Calculated properties

Compound  Space group  System  Functional  Remark  Result  experiment
AlB4NP4  R3m  at 20 GPa  r2SCAN  doubtful: the k-mesh, or the interpolation on it, may be too coarse  lattice parameter a 3.003 Å; c-axis lattice parameter 40.47 Å  -
orthorhombic manganese ditelluride  #58  -  PBEsol  -  lattice parameter a 5.429 Å; unit-cell parameter b 6.349 Å; c-axis lattice parameter 3.691 Å; mass density 8.096 g/cm3; average distance from each atom to its closest neighbor 2.537 Å  MnTe2 (Pa-3): density 6.15 g/cm³ (from lattice constant)
triclinic GaAl$_3$P$_4$S$_{12}$Se$_4$  #1  -  r2SCAN  -  lattice parameter a 8.027 Å; unit-cell parameter b 8.849 Å; c-axis lattice parameter 9.925 Å; mass density 2.841 g/cm3; average distance from each atom to its closest neighbor 2.115 Å; minimum first-shell coordination distance d$_{min}$ of Al 2.272 Å  -
IrBiSe  P213  -  HSE06  -  lattice parameter a 6.307 Å; mass density 12.71 g/cm3; average distance from each atom to its closest neighbor 2.595 Å; minimum first-shell coordination distance d$_{min}$ of Se 2.548 Å; first-shell Se bond distance (max.) 2.725 Å  a = 6.29 Å (pyrite type, 298 K, ordered), density 12.82 g/cm³ (pyrite type, 298 K, ordered, X-ray density)